AgGaS$_{2}$ (silver gallium disulfide), (110) surface slab, ~8 Å thick, indexed on the ordered crystal's axes, outermost S replaced by Te / HSE06 / electron affinity 3.54 eV
As4S3Se3, neutral S vacancy (site 2 of 3) in a sheet, 30-atom cell / HSE06 (remark: doubtful) / electron affinity 4.15 eV
Na$_{2}$Li$_{2}$TeSe (11$\bar{2}$0) [#160], 7.1 Å slab / PBEsol+D3(BJ) / electron affinity 2.42 eV
SiO2 [P21], (100) surface, 13.0 Å film / PBEsol / electron affinity 4.85 eV [lab value: SiO2 (amorphous): electron affinity = 0.9 eV (298 K)]
Al$_{5}$N$_{2}$P$_{2}$As (11$\bar{2}$0) [#160], 3.6 Å slab / RPBE / electron affinity 3.41 eV
HgZn$_{3}$S$_{4}$ (010) [#8], 3.9 Å slab / PBEsol+D3(BJ) / electron affinity 3.17 eV
Hf$_{2}$ZrSe$_{6}$ [#162], 2D form, 1L / PBE+D3(BJ) / electron affinity 5.03 eV
SnGeS2 [Cm], (010) surface, 3.9 Å film / HSE06@PBE / electron affinity 3.59 eV